Computed values

ordered Hf0.5Zr0.5Se0.5Te1.5 (P3m1, no. 156), 1 + 1 superlattice
functional: r²SCAN
remark: doubtful: it includes the strain energy of another functional's geometry
formation energy: -1.13 eV/atom

Ca2ScReO6 (Fm-3m, no. 225)
functional: SevenNet-l3i5 (machine-learned potential)
formation energy: -2.55 eV/atom

CeCuZnP2 (P3m1)
functional: LDA
magnetic moment: 0.18 μB/atom

NbS2, 2D sheet
functional: PBE
remark: doubtful: it includes the strain energy of another functional's geometry
formation energy: -1.03 eV/atom

PbBi2Te4, 2D sheet
functional: LDA
ionization potential: 5.61 eV

ordered Zr0.5Ti0.5Ge (Pmma, no. 51)
functional: PBEsol
formation energy: -0.60 eV/atom

HfZrV2Re2 (Imm2), 1 + 1 superlattice
functional: PET-OMAD-S (machine-learned potential)
volume: 16.4 Å³/atom

V6NiSi (Pm-3, no. 200), 1 + 1 superlattice
functional: LDA
remark: doubtful: it includes the strain energy of another functional's geometry
formation energy: -0.32 eV/atom

TaWSi2C4 (P222_1, no. 17), 2 + 2 superlattice
functional: PBEsol
volume: 11.8 Å³/atom

ordered Hf0.5Ti0.5GeSi (P2, no. 3), 2 + 2 superlattice
functional: revPBE
volume: 16.5 Å³/atom

Sb2Se2Te, 2D sheet, two layers, turned 180°, Se over Te
functional: HSE06
theoretical band gap: 0.92 eV

Be2Fe2CoNiSi2 (P-4m2), 2 + 2 superlattice
functional: revPBE
density of states within about 0.4 eV of the Fermi level: 0.371 states/eV per atom

InGaS2, sheet
functional: HSE06@PBE
remark: doubtful
electron affinity: 3.90 eV

Al2PbGeI2, 2D sheet, two layers, parallel, I over Al
functional: PBE+D3(BJ)
lattice constant a: 3.999 Å
mean distance to the nearest neighbour: 2.828 Å
height between the outermost atoms: 20.66 Å
spacing of the two layers' centres: 12.02 Å

SnS2, 2D sheet, two layers, turned 180°, S over a deeper S
functional: PBE+D3(BJ)
electron affinity: 5.25 eV

InScGaAlO6 (R3, no. 146), 2 + 2 superlattice
functional: PBEsol
formation energy: -2.50 eV/atom

Zn4Se2TeS (Pm), 2 + 2 superlattice
functional: PBEsol
density: 5.269 g/cm³
mean distance to the nearest neighbour: 2.410 Å
lattice constant a: 6.926 Å
lattice constant b: 4.008 Å
lattice constant c: 13.15 Å
β of the conventional cell: 90.03 °

Cd2ZnHgS2Se2 (Pm), 1 + 1 superlattice
functional: Stillinger-Weber (force field)
volume: 25.0 Å³/atom

Hf2TiCrN4 (P-3m1, no. 164), 1 + 1 superlattice
functional: LDA
density of states within about 0.4 eV of the Fermi level: 0.451 states/eV per atom
spin polarisation near the Fermi level: 15.21 %
largest spin moment on one atom: 2.064 μB

GeSb2Se4, 2D sheet, two layers, parallel, Se over Se
functional: rev-vdW-DF2
lattice constant a: 3.991 Å
mean distance to the nearest neighbour: 2.786 Å
height between the outermost atoms: 24.63 Å
spacing of the two layers' centres: 14.11 Å

ordered Hg0.5Zn0.5Se0.5S0.5 (R3m, no. 160), 4 + 4 superlattice
functional: PBEsol+D3
formation energy: -0.42 eV/atom

FeCoPtNi (Pmmm, no. 47)
functional: EAM (force field)
volume: 11.7 Å³/atom

HfNbVTiSi8 (Cm, no. 8), 1 + 1 superlattice
functional: SevenNet-l3i5 (machine-learned potential)
bulk modulus: 160 GPa

WSeTe, sheet, two layers, turned 180°, Se over W
functional: LDA
remark: doubtful
ionization potential: 4.18 eV